compound	symmetry	functional	result
PtSe₄	P2₁/c	r2SCAN+rVV10	unscreened intraband plasma energy 1.60 eV; minimum Drude plasma frequency over polarization directions 1.40 eV; solar absorptance of an opaque sample 56 %; light transmittance τv of a 10 nm layer 22 %; width of the hyperbolic region 0.00 eV; mean imaginary part of the interband dielectric function from 800 to 2500 nm 11
ordered Hf₀.₅Zr₁.₅BiP	P3m1	r²SCAN	average Bader charge of Hf 1.60 e; average Bader charge of Zr 1.55 e; average Bader charge of Bi -1.16 e; average Bader charge of P -1.96 e